First-principles data

Calculations on the etch step (*O)3SiF + MeOH(g) → (*O)2SiF(OCH3) + *OH (MeOH breaking the Si-O back bond) on α-cristobalite SiO2(101) at a single-silanol coverage of 4.9 groups/nm² (1.63 nm² cell) with r²SCAN+rVV10 (remark: charges from the smooth valence density) yield a total Bader charge of the atoms that came from the gas (at the transition state) of -0.04 e and a total Bader charge of the atoms that came from the gas (with the products adsorbed) of -0.05 e.